shorted capacitor of tetragonal (P42/nmc) HfO2 (100) between O-ended RuO2(100) electrodes, 8 cation planes thick, clamped to the polar phase's lattice, pseudocubic indices, fourfold axis in the plane along the polar phase's long axis, rutile RuO2 strained to fit the film, abrupt single-domain model, at the wider of its two interfaces | r2SCAN+rVV10 (remark: not checked against measurements; the film's middle turned polar; an electrode reconstructed; the film reconstructed here) | areal density of contacts between hafnium in the film and ruthenium in the electrode: 19.1 per nm² | shortest Hf(film)–Ru(electrode) distance: 2.88 Å | avg. contact length, film Hf to electrode Ru: 3.47 Å